Simulation summary

Mg<sub>2</sub>Cd<sub>3</sub>S<sub>5</sub> (R-3m) was studied in DFT (PBEsol) (remark: without LO-TO splitting), where its top zone-centre optical mode equals 356 cm⁻¹.
Within r2SCAN meta-GGA, Si<sub>2</sub>CGe (Fmm2) is found to have a formation energy from the elements of 0.35 eV per atom.
Within r2SCAN meta-GGA, Ca<sub>2</sub>AgAuO<sub>4</sub> (C2/m) is found to have a wavenumber of the lowest-lying optical phonon at the Brillouin zone centre (negative if imaginary) of 77.59 cm⁻¹, a direction-averaged optical dielectric constant of 7.107 and an isotropically averaged refractive index n(λ → ∞) of 2.666.
Within r2SCAN meta-GGA, Zr<sub>10</sub>AgAu (C2/m) is found to have a Debye temperature from elastic wave velocities of 232.9 K.
AgBa<sub>2</sub>Br<sub>5</sub> (C2/c) was studied in r2SCAN meta-GGA, where its average distance from the Ba site to its 8 nearest neighbors equals 3.344 Å.
Within DD-r2SCANH, InScO<sub>3</sub> (R3c) is found to have a theoretical E<sub>g</sub> (direct) of 5.165 eV.
Sr<sub>3</sub>CaO<sub>4</sub> (Pm-3m) was studied in HSE06 hybrid DFT, where its average volume per atom equals 16.4 Å³ per atom.
Within PET-OMAD-S (machine-learned potential), Mn3Ni (Pm-3m) (remark: without LO-TO splitting) is found to have a top zone-centre optical mode of 266 cm⁻¹.
Mg2Cd2HgTe5 (R3m) (-3.6% biaxial strain in the (0001) plane) was studied in DFT (PBEsol), where its wavenumber of the lowest-lying optical phonon at the Brillouin zone centre (negative if imaginary) equals 15.98 cm⁻¹.
Within DFT (PBEsol), SrAgO<sub>2</sub> (P4/mmm) is found to have a wavenumber of the lowest-lying optical phonon at the Brillouin zone centre (negative if imaginary) of 93.06 cm⁻¹, a 300 K lattice-scattering resistivity in the basal plane of 8.252 micro-ohm cm, an e-ph resistivity at room temperature (I ∥ c) of 341.0 micro-ohm cm, an electron-phonon mass enhancement parameter λ of 0.208 and an electronic MFP λ<sub>e</sub> (T = 300 K) of 17.96 nm.
Zn<sub>2</sub>Hf<sub>2</sub>BiSb (Imma) was studied in BEEF-vdW, where its theoretical electronic band gap equals 0.00 eV.
Within HSE06 hybrid DFT, Cs<sub>2</sub>KRbSeS (I2<sub>1</sub>2<sub>1</sub>2<sub>1</sub>) is found to have a density of 3.176 g/cm^3, an average nearest-neighbour interatomic distance of 3.456 Å, an a of 8.067 Å, a cell parameter along the b axis of 8.070 Å, a c-axis lattice parameter of 16.11 Å and a mean separation ⟨d⟩ between sulfur and its 8 closest neighbors of 3.458 Å.